Calculated properties

## Li<sub>2</sub>FeCrO<sub>4</sub> (space group #25)
r2SCAN+U results
maximum local magnetic moment: 3.89 μ_B
magnetization: 0.00 T
energy advantage of parallel spin alignment over the best alternative arrangement: -64 meV per magnetic atom

## NiPtF<sub>6</sub> (space group #43)
DFT-PBE results
maximum local magnetic moment: 1.65 μ_B
magnetization: 0.18 T
energy advantage of parallel spin alignment over the best alternative arrangement: 0.0 meV per magnetic atom
measured: NiPtF6 (phase not stated): saturation moment per atom 0.138 μB (4.2 K)

## BiV<sub>2</sub>O<sub>6</sub> (space group #12)
DFT-r2SCAN results
remark: the magnetic order is undecided
maximum local magnetic moment: 0.43 μ_B
magnetization: 0.00 T
energy advantage of parallel spin alignment over the best alternative arrangement: -1 meV per magnetic atom

## Mn<sub>4</sub>TiS<sub>8</sub> (space group #12)
DFT-PBEsol results
maximum local magnetic moment: 1.89 μ_B
magnetization: 0.00 T
unsigned degree of spin polarisation at E<sub>F</sub>: 0.0 %
energy advantage of parallel spin alignment over the best alternative arrangement: -17 meV per magnetic atom